Task: estimate the rev-vdW-DF2 result for Ru(10-15) with adsorbed cyclo-C(CHCH)CHCHCHCHCH (remark: this method missed its lab check).
Answer: formation energy ΔE_f with respect to gaseous CH₄ and H₂ 5.49 eV

Task: estimate the ωB97X-D3(BJ) result for gaseous IrClBr2⁺ (quartet, cation of: dibromochloroiridium) (remark: a ground state's spin is unsure).
Answer: vibrational zero-point energy 0.084 eV

Q: What does HSE06 on r2SCAN geometries give for an H atom (of a hydroxyl; nearest O at 0.986 and 1.85 Å; its O has Zn at 1.98 Å (which has 4 O), Zn at 2.10 Å (5 O), Zn at 2.14 Å (5 O)) at interstitial H (charge -1; as a hydroxyl; nearest metals Zn at 2.3 Å, Zn at 2.6 Å, Zn at 2.6 Å, Zn at 2.6 Å and Zn at 2.7 Å) in amorphous ternary oxide containing indium and zinc in a mole ratio of 1 to 2 (remark: such values missed their lab check, which had only other elements; a learned potential made the glass; it may ionize in a larger cell; metals trap two of the electrons, and in HSE06 such forms are almost never as stable as charge +1)?
A: The ²H quadrupole coupling C_Q (eQV_zz/h) is 0.234 MHz and the η (EFG) is 0.03.

Task: estimate the B2GP-PLYP-D3(BJ)//ωB97X-D3(BJ) result for gaseous TaMe (name: methyltantalum) (remark: the singlet is spin-contaminated, so the true gap is probably about twice this).
Answer: E_el(S = 0) − E_el(S = 1) 0.32 eV

Q: What does transition-state theory on RPBE//r2SCAN+rVV10 give for the etch step *HfCl + HCl(g) → *HfCl-Cl + H (on 1 O) (HCl splitting its H-Cl bond; once the site has reacted with 1 HCl) on m-HfO₂(001), clean surface (1.06 nm^2 surface supercell) (remark: not checked against measurements; the surface is metastable, as it has a lower form)?
A: The log10(rate/s⁻¹) per free site, from the gas at 1 Torr and 25 °C is -5.5, the log10(rate/s⁻¹) per free site, from the gas at 1 Torr and 250 °C is -2.1 and the log10(rate/s⁻¹) per free site, from the gas at 1 Torr and 600 °C is -0.3.

Task: estimate the transition-state theory on HSE06-D3(BJ)//r2SCAN+rVV10 result for the reaction O-H* + Ti(NMe2)4 → O-Ti(NMe2)3* + HNMe2 (Ti(NMe2)4 = tetrakis(dimethylamido)titanium) at a full inhibitor layer of butanethiol (bound by BuSH + OH* → C4H9S* + H2O; 2.7 per nm²), less one molecule per cell, on amorphous TiO2 with 4.1 OH per nm² (1.46 nm² cell, gas at 10 Pa) (remark: not checked against measurements; one patch of a glass that a learned potential made; with estimated vibrations).
Answer: Arrhenius activation energy for reaction from the adsorbed state (250 °C) 0.54 eV, log10(k/s⁻¹) from the adsorbed state at 250 °C 7.8, log10 of the reverse rate constant in s⁻¹ at 250 °C 7.3 and log10 of the reactive sticking probability at 250 °C 0.0

Q: What does scalar-relativistic PBE0 give for a single gas-phase pair of neutral Mg and Si atoms (most stable electronic state found, E = 0 for the dissociated atoms) (remark: not checked against measurements)?
A: The energy relative to the separated atoms at R = 0.1 Å is 12413.1 eV, the energy relative to the separated atoms at R = 0.125 Å is 8716.1 eV, the energy relative to the separated atoms at R = 0.15 Å is 6433.6 eV, the energy relative to the separated atoms at R = 0.2 Å is 3805.6 eV, the energy relative to the separated atoms at R = 0.25 Å is 2398.5 eV and the energy relative to the separated atoms at R = 0.3 Å is 1592.0 eV.

Task: estimate the rev-vdW-DF2//r2SCAN+rVV10 result for the reaction ZnCl* + F* + SiCl4(g) → ZnCl2* + SiFCl3(g) at a top Zn atom (originally bonded to 5 F) on ZnF2(110) (1.65 nm² cell) (remark: not checked against measurements; a state may be metastable).
Answer: ΔE_rxn for the ligand-uptake step -0.74 eV